Simulation summary

With GGA-PBEsol, we obtain for Sn3Ge [C2/m] a formation enthalpy of 0.0 eV atom⁻¹.
With SevenNet-0 (machine-learned potential), we obtain for ZrMoN2 [P-6m2, No. 187] a formation enthalpy of -0.9 eV atom⁻¹.